With ωB97M-V/SMD//B3LYP-D4, we obtain for HF2⁻-mediated Ge–O bond scission in the GeO2 model cluster Ge(OH)3-OGe(OH)3 in water (6 additional explicit H₂O, etchant at 1 mol L⁻¹, associative reaction path) (remark: this method missed its lab check) a G_rel of the reactant complex (RC) at 25 °C, with the infinitely separated reactants set to zero of 14.6 kJ/mol, a Gibbs free energy change at 25 °C from the separated reactants to transition state 1 (Ge-F bond-forming step) of 21.9 kJ/mol, a G_rel of the 1st intermediate (adduct, T = 25 °C, referenced to separated reactants) of 2.9 kJ/mol, a ΔG(separated reactants → TS2) at 25 °C (H transfer) of 16.8 kJ/mol, a ΔG(separated reactants → adduct Int2) at 25 °C of 14.8 kJ/mol and a G_rel of the product complex (25 °C, reference: infinitely separated reactants) of -22.3 kJ/mol.

With ωB97M-V/C-PCM//B3LYP-D4, we obtain for oxalic acid cleavage of the Ge-O bond in Ge(OH)3-OGe(OH)3, a cluster model of GeO2, in aqueous solution (3 additional explicit H₂O, etchant at 1 mol L⁻¹, associative reaction path) (remark: this method missed its lab check) a G_rel of the reactant complex (RC) at 25 °C, with the infinitely separated reactants set to zero of 44.5 kJ/mol, a Gibbs free energy change at 25 °C from the separated reactants to transition state 1 (Ge-O bond-forming step) of 69.6 kJ/mol, a G_rel of the 1st intermediate (adduct, T = 25 °C, referenced to separated reactants) of 41.6 kJ/mol, a ΔG(separated reactants → adduct Int2) at 25 °C of 22.0 kJ/mol, a ΔG(TS3) vs. separated reactants (Ge–O formation, H transfer, 25 °C) of 42.4 kJ/mol and a relative Gibbs energy of intermediate 3 (adduct, 25 °C, separated reactants = 0) of 1.3 kJ/mol.